Computed values

(101)-oriented alpha-cristobalite SiO2 with 4.9 Q3 Si-OH surface sites per nm², band of the symmetric Sn-N stretch of N bonded to two C and Sn (mixed with the skeletal bend at N bonded to two C and Sn; one mode per cell) at the reacting site after the step O-SiMe3* + Sn(NMe2)4 → O-Sn(NMe2)3* + SiMe3(NMe2) (earlier: SiMe3(NMe2) binds at O-H and loses NMe2 as HNMe2), 1.6 nm² cell | DFT-PBEsol (remark: not checked against measurements; the product may have lower forms; rough, from few k-points) | integrated IR absorption intensity per cell, summed over both in-plane polarisations: 19 km/mol